{"compound": "gallium mononitride", "system": "complex of P replacing N and Fe replacing Ga, charge 0, spin 5/2, about C3v symmetry, nucleus: Ga with 4 N at 1.94 to 1.96 Å, 4.8 Å from the atom with the most spin", "method": "r²SCAN on HSE06 geometries", "remark": "the isotropic part lacks core polarization; in a test radical the isotropic part was over 25% off the all-electron value", "isotropic ⁶⁹Ga hyperfine coupling a [MHz]": 4.45, "axial ⁶⁹Ga hyperfine coupling b (A∥ = a + 2b) [MHz]": 0.49}
{"compound": "beta-gallia", "space_group": "C2/m, No. 12", "system": "complex of Cl replacing O and C replacing O, charge 0, spin 1/2, on the O site with 3 Ga at a mean 1.91 Å and the O site with 4 Ga at a mean 2.01 Å, about Cs symmetry, nucleus: Ga with 4 O at 1.95 to 2.14 Å, 1 C at 1.97 Å and 1 Cl at 2.48 Å, 1.97 Å from the atom with the most spin, mean of 2 alike", "method": "HSE06", "remark": "this charge is never the stable one; the isotropic part lacks core polarization", "isotropic ⁶⁹Ga hyperfine coupling a [MHz]": -91.2, "axial ⁶⁹Ga hyperfine coupling b (A∥ = a + 2b) [MHz]": 4.79}
{"compound": "gallium monoarsenide", "system": "interstitial W, charge +1, spin 1/2, about C3v symmetry, nucleus: Ga with 4 As at 2.37 to 2.48 Å and 1 W at 2.74 Å, 2.74 Å from the atom with the most spin", "method": "r²SCAN on HSE06 geometries", "remark": "the isotropic part lacks core polarization; in a test radical the isotropic part was over 25% off the all-electron value", "isotropic ⁶⁹Ga hyperfine coupling a [MHz]": -122, "axial ⁶⁹Ga hyperfine coupling b (A∥ = a + 2b) [MHz]": 2.93}